First-principles data

1. (Al, Sb) co-doped rutile TiO2 with 4 Al and 4 Sb on Ti sites in 8 formula units, most stable ordering identified (P-421m), optimized at zero stress: r²SCAN+rVV10 (remark: not checked against measurements) CN_eff(Sb) 6, maximum atomic displacement of Sb relative to its ideal position 0.08 Å, maximum atomic displacement of O relative to its ideal position 0.06 Å
2. (Ga, Sb) co-doped rutile TiO2 with 1 Ga and 1 Sb on Ti sites in 8 formula units, most stable arrangement identified, unstressed, Imm2 (No. 44): r²SCAN+rVV10 (remark: not checked against measurements) CN_eff(Sb) 6, maximum atomic displacement of Sb relative to its ideal position 0.00 Å, mean distance between gallium and its coordinating neighbours 1.981 Å, shortest Ga bond length 1.972 Å, CN_eff(Ga) 6, maximum atomic displacement of Ga relative to its ideal position 0.02 Å